Calculated properties

[ωB97M-V//ωB97X-D3(BJ)] gaseous Si(OMe)3(OAc), name: (acetato)trimethoxysilane (remark: the ion is at best metastable): RMS radius of the excess-electron orbital in the relaxed anion = 1.6 Å
[transition-state theory on r2SCAN+rVV10] clean TiN(100), reaction WF6 → WF5* + F* at a full inhibitor layer of butanethiol (bound by BuSH → C4H9S* + ½ H2; 5.6 per nm²), A = 1.78 nm², P = 10 Pa (remark: not checked against measurements; an unconfirmed saddle; its electronic state is in doubt; other bonds change too; the inhibitors move aside, over an unknown barrier; the reference layer relaxed to a lower form; with estimated vibrations): Arrhenius activation energy of the reaction from the adsorbed state at 400 °C = 1.40 eV, log10 of the pre-exponential factor for the reaction from the adsorbed state in s⁻¹ at 400 °C = 10.9, log10 of the surface reaction rate constant relative to the adsorbed state, k in s⁻¹, T = 400 °C = 0.4, log10 of the forward rate per site in s⁻¹ at 400 °C, ignoring the reverse reaction = -8.6